First-principles data

## TaCoSe5 in Cmcm, +2.25% uniaxial strain along [100], other dimensions held
r²SCAN+rVV10 results
average DOS within approximately ±0.4 eV of the Fermi level: 0.611 states/eV per atom
ΔE vs. the undeformed cell: 4.241 meV atom⁻¹
uniaxial normal stress (compression negative): 2.837 GPa

## NbW2S8 in P-3m1
r²SCAN+D3(BJ) results
volume per atom: 24 Å3/atom

## Cu₅Nb₃Ti₂ in P4/mmm
PBEsol results
volume per atom: 14 Å3/atom

## Ge4SeTe3 in Cm
PET-OMAD-S (machine-learned potential) results
G_H: 26.33 GPa
Hill Young's modulus E_H: 65.18 GPa
Voigt-Reuss-Hill Poisson ratio ν_VRH: 0.238
polycrystalline longitudinal sound velocity: 3.508 km s⁻¹
transverse elastic wave velocity in the polycrystal: 2.058 km s⁻¹
θ_D from elastic constants: 231.9 K